First-principles data

We ran DFT (PBEsol) on GeSiTiW (Pmm2, #25) and found that its E_form is -0.3 eV per atom.
We ran LAK on fluorite-type H2La (Fm-3m, #225) and found that its E_form is -0.8 eV per atom. Experiment gives H2La (Fm-3m) a formation enthalpy of -48.3 kcal/mol (298 K).
We ran DFT (PBEsol) on MgMoZr2 (P4/mmm, #123) and found that its E_form is 0.0 eV per atom.
When CuHfO3 (R3c, #161) is calculated with mBEEF (remark: doubtful: it includes the strain energy of another functional's geometry), the E_form is -2.5 eV per atom.
We ran DFT-LDA on CaCl6MgTl2 (R-3, #148) and found that its E_form is -1.8 eV per atom.
We ran DFT (PBEsol) on ordered SrSn2Sb1.5As0.5 (Cm, #8) and found that its E_form is -0.5 eV per atom.
When CrFeCoSn (F-43m) is calculated with hybrid DFT (HSE06), the E_form is 0.1 eV per atom.
We ran PET-OMAD-S (machine-learned potential) on As5Ga3In4Sb2 (R3m, #160) and found that its E_form is -0.2 eV per atom.
When Ag2Cu3Ir (P2/m, #10) is calculated with TM, the E_form is 0.2 eV per atom.
We ran hybrid DFT (HSE06) on Al3CoGe2Sc3 (P-62m, #189) and found that its E_form is -0.8 eV per atom.
We ran TM on BCo (Cmcm, #63) (remark: doubtful: it includes the strain energy of another functional's geometry) and found that its E_form is -0.4 eV per atom.
When GePdSr2 (Amm2, #38) is calculated with DFT (PBEsol), the E_form is -0.6 eV per atom.